{"formula": "the second transition state in the aqueous cleavage of the Si-O bond of Si(OSiH3)2(OH)-OSiH3 (a cluster model of SiO2) by HO2⁻ (keeping its O-O bond)", "case": "3 further explicit waters, etchant at 1 mol/L, associative path; at this point: Si-O breaks", "xc": "B3LYP-D4/C-PCM", "d(Si–O) for the bond to the leaving group [Å]": 2.421, "imaginary frequency magnitude [cm⁻¹]": 155}
{"formula": "gaseous SiO⁻", "case": "doublet, anion of: silicon monoxide", "xc": "ωB97X-D3(BJ)", "remark": "more diffuse functions might bind the anion more", "Si-O internuclear distance [Å]": 1.554}
{"formula": "first transition state in the aqueous cleavage of the Si-O bond of Si(OSiH3)2(CH3)-OSiH3 (a cluster model of a low-k organosilicate) by HF", "case": "3 further explicit waters, etchant at 1 mol/L, associative path; at this point: Si-F forms and 2 H transfers", "xc": "B3LYP-D4/C-PCM", "d(Si–O) for the bond to the leaving group [Å]": 1.698, "imaginary frequency magnitude [cm⁻¹]": 469, "length of the partially formed Si-F bond [Å]": 1.872, "forming bond–leaving group bond angle [°]": 86}
{"formula": "fourth transition state in the aqueous cleavage of the Si-O bond of Si(OH)2F-OSiH3 (a cluster model of SiO2) by water (helped by acetic acid)", "case": "3 further explicit waters, etchant at 1 mol/L, associative path; at this point: Si-O breaks", "xc": "B3LYP-D4/C-PCM", "d(Si–O) for the bond to the leaving group [Å]": 2.204, "imaginary frequency magnitude [cm⁻¹]": 131}
{"formula": "intermediate in the aqueous cleavage of the Si-O bond of Si(CH3)(OH)2-OSiH3 (a cluster model of a low-k organosilicate) by NH3", "case": "3 further explicit waters, etchant at 1 mol/L, associative path; at this point: adduct", "xc": "B3LYP-D4/C-PCM", "d(Si–O) for the bond to the leaving group [Å]": 1.758, "d(Si–N) of the new bond [Å]": 2.038, "∠(new ligand–central atom–leaving group) [°]": 171}
{"formula": "first transition structure for hydrolytic scission of the Si-O bond of Si(OH)3-OSi(OH)3, a molecular model of SiO2, in water", "case": "2 further explicit waters, in pure water, associative path; at this point: Si-O forms", "xc": "B3LYP-D4/C-PCM", "d(Si–O) for the bond to the leaving group [Å]": 1.639, "imaginary frequency magnitude [cm⁻¹]": 148, "length of the partially formed Si-O bond [Å]": 2.248, "forming bond–leaving group bond angle [°]": 85}
{"formula": "intermediate in the aqueous cleavage of the Si-O bond of Si(OH)3-OSO2OH (a cluster model of SiO2 in sulfuric acid) by water", "case": "3 further explicit waters, in pure water, associative path; at this point: adduct", "xc": "B3LYP-D4/C-PCM", "d(Si–O) for the bond to the leaving group [Å]": 1.752}
{"formula": "transition state (TS) of Si(CH3)3(OCH3)(g) + SiH(NH2)3(g) → SiH(CH3)3(g) + Si(NH2)3(OCH3)(g)", "case": "singlet path; second reactant: a molecular model of a hydride on nitride; surface modeled: silicon nitride", "xc": "ωB97X-D3(BJ)", "r_Si–O (forming bond) [Å]": 1.75, "forming-bond Si-O Mayer BO": 0.75}
{"formula": "the first transition state in the aqueous cleavage of the Si-O bond of Si(OH)-O at a corner of the cube Si8O12, whose other corners bear H (a cluster model of SiO2) by HF2⁻", "case": "3 further explicit waters, etchant at 1 mol/L, associative path; at this point: Si-F forms", "xc": "B3LYP-D4/C-PCM", "d(Si–O) for the bond to the leaving group [Å]": 1.642, "imaginary frequency magnitude [cm⁻¹]": 128, "length of the partially formed Si-F bond [Å]": 2.162, "forming bond–leaving group bond angle [°]": 81}
{"formula": "the first intermediate in the aqueous cleavage of the Si-O bond of Si(OSiH3)2(OH)-OSiH3 (a cluster model of SiO2) by two HF", "case": "3 further explicit waters, etchant at 1 mol/L, its parts already together, associative path; at this point: adduct", "xc": "B3LYP-D4/C-PCM", "d(Si–O) for the bond to the leaving group [Å]": 1.770, "d(Si–F) of the new bond [Å]": 1.746, "∠(new ligand–central atom–leaving group) [°]": 178}
{"formula": "the third transition state in the aqueous cleavage of the Si-O bond of Si(OH)2F-OSi(OH)3 (a cluster model of SiO2) by HF2⁻", "case": "3 further explicit waters, etchant at 1 mol/L, associative path; at this point: Si-O breaks", "xc": "B3LYP-D4/C-PCM", "d(Si–O) for the bond to the leaving group [Å]": 2.271, "imaginary frequency magnitude [cm⁻¹]": 99}
{"formula": "the first transition state in the aqueous cleavage of the Si-O bond of Si(OSiH3)2(CH3)-OSiH3 (a cluster model of a low-k organosilicate) by NH2OH (by its O)", "case": "3 further explicit waters, etchant at 1 mol/L, associative path; at this point: Si-O forms", "xc": "B3LYP-D4/C-PCM", "d(Si–O) for the bond to the leaving group [Å]": 1.691, "imaginary frequency magnitude [cm⁻¹]": 98, "length of the partially formed Si-O bond [Å]": 2.357, "forming bond–leaving group bond angle [°]": 176}
{"formula": "first transition state in the aqueous cleavage of the Si-O bond of Si(C(CH3)3)(OH)2-OSiH3 (a cluster model of a low-k film or a silane's monolayer) by OH⁻", "case": "3 further explicit waters, etchant at 1 mol/L, associative path; at this point: Si-O forms", "xc": "B3LYP-D4/C-PCM", "d(Si–O) for the bond to the leaving group [Å]": 1.699, "imaginary frequency magnitude [cm⁻¹]": 184, "length of the partially formed Si-O bond [Å]": 2.321, "forming bond–leaving group bond angle [°]": 168}